[r2SCAN with HSE06 band edges] zirconium(IV) oxide [P42/nmc], zirconium-site cobalt (remark: further charges may be stable): spectral width of the emission at room temperature (e⁻ capture, initial q = -1) = 0.63 eV
[r2SCAN] BaLa2ZnS5 [I4/mcm], (101) surface, ending in half a plane of S over S and La: perpendicular relaxation of the outermost sulfur atoms away from the slab's central plane = -0.03 Å
[r2SCAN] Mo4O11 [Pnma], (100) surface, ending in half a plane of O over MoO: perpendicular relaxation of the outermost oxygen atoms away from the slab's central plane = 0.49 Å
[r2SCAN+rVV10] As4 In2 Sn1 Zn1 [I-42m], (101) surface, a half layer of Zn termination above As: perpendicular relaxation of the outermost zinc atoms away from the slab's central plane = -1.00 Å